Simulation summary

Q: What does SevenNet-l3i5 (machine-learned potential) give for trigonal TiSiC2 in P3m1?
A: The bulk modulus K is 157 GPa.

Task: estimate the GFN1-xTB (tight binding) result for SnSi4 in Cm (-1% biaxial strain in the (010) plane).
Answer: volume per atom 23 A^3/atom

Q: What does PBE give for rhombohedral Eu2OTe in R-3m (+1.6% uniaxial strain along [11-20])?
A: The volume per atom is 24 A^3/atom.

Q: What does HSE06 give for Na12Au2CuAgO8 in Amm2?
A: The calculated VBM–CBM gap is 3.0 eV.